Si(100)-(2×1) with one Br on each dimer atom, with adsorbed AlMe3, molecular adsorbate, areal density 0.85 nm⁻²
functional: r2SCAN+rVV10
remark: at best metastable, as a reacted form is lower in r2SCAN+rVV10
net charge of the adsorbed species by Bader partitioning: -0.01 e
vacuum level shift ΔE_vac due to adsorption: 0.20 eV

SiClF adsorbed on Si-terminated PtSi(011) (axes b < a < c)
functional: rev-vdW-DF2
net charge of the adsorbed species by Bader analysis: 0.22 e
adsorption-induced work function change at a coverage of one adsorbate per 1.58 nm²: 0.23 eV
highest harmonic wavenumber of the adsorbate: 801 cm^-1